Within r2SCAN+rVV10, the band of the O-H stretch of hydrogen-bonded OH bonded to Si (one mode per cell) at the reacting site after the step O-HfCl3* + MeOH → O-HfCl2(OMe)* + HCl (earlier: HfCl4 binds at O-H and loses Cl as HCl) on hydroxylated (101) face of α-cristobalite SiO$_2$ with 4.9 OH nm⁻² present as single silanols (slab model with a cell area of 1.6 nm²) (remark: such values missed their lab check in r2SCAN+rVV10; the product may have lower forms; rough for a hydrogen-bonded group) is found to have an anharmonic frequency (Morse estimate) of 3165 cm⁻¹.